Computed values

compound  symmetry  system  theory  result
Cs3Sb7  P21/m, monoclinic  -  HSE06  calculated bandgap energy 1.20 eV
NaTa3BS4  Pm, monoclinic  no spin  r2SCAN  volume 18.4 Å^3/atom
KPtTl  P4/nmm  -  r2SCAN  magnetic moment 0.00 μ_B/atom
NaLi2MoF6  R3, rhombohedral  gap: HSE06, wavelength: 589, thickness: 500  r²SCAN+U with independent particles and HSE06's gap, at long wavelengths  static refractive index in the independent-particle approximation 1.49; static birefringence Δn (IPA) 0.004